According to DFT-r2SCAN, a neutral carbon interstitial defect (C_{i}) in AgCu7 (space group Cmmm) (32 atoms per supercell) has a maximum host-atom displacement of 0.136 Å.

At the DFT-HSE06 level, a neutral argon interstitial defect (Ar_{i}) in AgSe3SrY (space group C2/m) (36 atoms per supercell) shows a maximum host-atom displacement of 1.637 Å.

At the DFT-r2SCAN level, a neutral C interstitial in NbIr7 (space group Fm-3m) (32-atom cell) shows a maximum host-atom displacement of 0.188 Å.

According to DFT-r2SCAN, neutral interstitial fluorine (F_{i}) in CrF5Sr (space group C2/c) (28 atoms per supercell) has a maximum host-atom displacement of 1.118 Å.

According to DFT-r2SCAN, neutral interstitial copper (Cu_{i}) in Ca2CuP3Pt7 (space group I-4m2) (26 atoms per supercell) has a maximum host-atom displacement of 0.167 Å.

At the DFT-r2SCAN level, neutral interstitial chlorine (Cl_{i}) in CaCl6RbV (space group P312) (27 atoms per supercell) (remark: doubtful: the result may have an error that comes from the set-up or the analysis) shows a maximum host-atom displacement of 2.755 Å.

According to DFT-r2SCAN, a neutral oxygen interstitial defect (O_{i}) in CuSb5Ti10 (space group C2) (32 atoms per supercell) has a maximum host-atom displacement of 0.233 Å.

According to DFT-r2SCAN, a neutral O interstitial in YCuAl2 (space group C2/m) (36-atom cell) has a maximum host-atom displacement of 0.224 Å.